First-principles data

Crystal & System & Theory & Smallest La bond length, most stable domain-wall configuration [Å] & AIM charge of La (Bader partitioning) at its optimal site at the domain wall [e] & Distance from La to its nearest bonded neighbor in the preferred domain [Å] & Bader charge of La in its preferred domain [e] \\
\hline
La substituting for Hf at the 180° domain wall on (010) in ferroelectric orthorhombic (Pca2_1) Hf$_{0.5}$Zr$_{0.5}$O$_{2}$ & tetragonal pattern kept, polar layers in register, cations ordered in planes alternating along c, -1% biaxial strain across the polar axis, charge -1, defect at (0, 0, 0) of the non-polar parent cell, one defect per 53 Å² of wall & r²SCAN+rVV10 & 2.29 & 2.13 & 2.22 & 2.14 \\